[HSE06 on r2SCAN+rVV10 geometries] layered hexagonal (held flat) GaN with Ca on 4.17% of the cation sites and Hf on 4.17% of the cation sites, stress-free, one quasi-random Ga44Ca2Hf2N48 cell (remark: this method missed its lab check): computed band gap (counting any defect levels) = 2.61 eV
[rev-vdW-DF2 with spin-orbit coupling] 6-monolayer-thick MoS2 film stacked AbA/BcB/AbA/BcB/AbA/BcB from bottom to top, anion positions in capital letters, lowest atomic plane first (remark: not checked against measurements): computed band gap = 0.89 eV
[DFT-LDA] Ti-doped monoclinic Hf0.5Zr0.5O2 (P21/c) with 6.25% of cation sites substituted, on a (001) polar-phase template at 0% epitaxial strain, in its own energetically favored orientation, one Hf15Zr15Ti2O64 quasirandom configuration (remark: not checked against measurements): computed band gap (counting any defect levels) = 3.10 eV
[GGA-PBEsol] monoclinic P21/c phase of ZrO2 with 3.12 cat.% Ge and an uncompensated O-vacancy site fraction of 3.12%, zero external stress, random alloy modelled by one Zr31GeO62 SQS (remark: not checked against measurements): computed band gap (counting any defect levels) = 1.19 eV